Calculated properties

At the r²SCAN+rVV10 level, the I4/mmm Ba$_2$ZnN$_2$(001)/I$\bar{4}$2m Cu$_2$ZnSiTe$_4$(001) interface shows an interface separation energy of 1.14 J/m², a closest atomic contact across the interface of 1.86 Å and an interfacial dipole energy of -2.37 eV.
At the HSE06 with spin–orbit coupling level, AlSb$_{0.75}$P$_{0.25}$/AlSb$_{0.5}$As$_{0.5}$, pseudomorphic on InP(001) shows a conduction-band edge of AlSb0.5As0.5 above that of AlSb0.75P0.25 of 0.0710 eV, a valence-band edge of AlSb0.75P0.25 above that of AlSb0.5As0.5 of 0.218 eV, a calculated bandgap of AlSb0.75P0.25 of 1.28 eV and a calculated bandgap of AlSb0.5As0.5 of 1.57 eV.